[DFT (PBE)] B1 scandium mononitride: lattice constant a = 4.511 Å, density = 4.266 g/cm³, mean distance to the nearest neighbour = 2.256 Å; vs lab value: a = 4.496 Å (NaCl type, 298 K), density = 4.21 g/cm³ (cubic, theoretical density)
[DFT (r2SCAN)] Hf5NbC6 (C2/m, #12), +2% (001) biaxial strain: lattice constant a = 17.25 Å, lattice constant b = 3.321 Å, lattice constant c = 5.604 Å, density = 11.63 g/cm³, mean distance to the nearest neighbour = 2.312 Å, shortest distance from C to its first shell of neighbours = 2.290 Å